(20-21)-oriented hexagonal Mn3Co3Ge2As surface in P-62m by DFT (r2SCAN) → work function φ 4.36 eV
orthorhombic Ti3GeN in Cmcm, spin-orbit: if heavy by DFT (r2SCAN) → phonon-limited electrical resistivity at 300 K in the lowest-resistivity direction 16.25 μΩ-cm, electrical resistivity anisotropy ratio (max/min) 4.32, electrical resistivity due to phonon scattering at 77 K in the Ziman approximation, using r2SCAN with any correction for spin-orbit interaction 2.61 μΩ-cm, relative increase in electron-phonon resistivity with temperature at 300 K in r²SCAN (spin-orbit correction included, if any) 0.415 % per K, r2SCAN Drude scattering time τ of electrons at 300 K, including any SOC correction 15.0 fs, plasma frequency (r2SCAN, with any SOC correction) 3.26 eV
tetragonal ZnBeSe2 in P-4m2 by r²SCAN+rVV10 → magnetic moment per atom 0.00 μB per atom
(10-1)-oriented monoclinic Tl3PbNbO5 surface in Cm by DFT (r2SCAN) → surface energy σ 0.19 J/m²
tetragonal Fe3CoNi4 in P4/mmm by DFT (r2SCAN) → atomic volume 11.0 Å³/atom
monoclinic ordered ZnSb1.5As0.5 in P2_1/c, temperature: 600, bands: hse06, carriers: holes, doping: 19 by strained cells' levels (r²SCAN, without spin-orbit coupling) → valence-band deformation potential 2.6 eV
trigonal Pb4La4Ti7O24 in P-3 by r²SCANh → high-frequency relative permittivity 5.85, frequency of the softest optical mode at the Brillouin-zone center 23 1/cm, highest optical phonon frequency for q → 0 including the nonanalytic term 805 1/cm
cubic CaTmS2 in Fd-3m by DFT (r2SCAN) → ρ_calc 5.36 g/cm³, signed distance to the hull of all other phases (positive above) 15 meV atom⁻¹, N(EF) 0.32 per eV per atom
orthorhombic Sc2VB5 in Cmcm by DFT (r2SCAN) → formation enthalpy -0.83 eV atom⁻¹
(111)-oriented cubic Nb6AlSn surface in Pm-3 by DFT (PBEsol) → work function φ 3.86 eV
rhombohedral Ge2Te3 in R-3, temperature: 600, bands: hse06, carriers: electrons, doping: 19 by phonons at Γ and the response to a field (r²SCAN+rVV10) → AMSET input static dielectric constant ε0 12.2, polar phonon effective energy ħω_eff 22 meV
orthorhombic La3Ru4Ir4B6 in Fmmm by DFT (r2SCAN) → K0 214 GPa
(001)-oriented tetragonal Li2Ca3Pr3Zn4 surface in P4/mmm by DFT (r2SCAN) → surface energy σ 0.46 J/m²
trigonal Sc5S4Cl2 in P-3m1 by DFT (PBEsol) → ωln 17.3 meV, London magnetic penetration depth of the defect-free crystal 60 nm, superconducting coherence length in the clean limit 79 nm, superconducting gap variation over the Fermi surface 56 %, product λ⟨ω²⟩ of EPC constant and mean square phonon frequency 308 meV²
hexagonal Hf3Se4 in P6_3/mmc by r²SCAN+rVV10 → magnetic moment per atom 0.00 μB per atom
rhombohedral FeCrF6 in R-3, temperature: 300 by r²SCAN+U → four-phonon scattering fraction for heat-carrying modes at 300 K from the Boltzmann transport equation with r2SCAN+U 8.0 %, mean free path at which the normalized cumulative κph reaches 0.5 at 300 K in r²SCAN+U BTE calculations 24.7 nm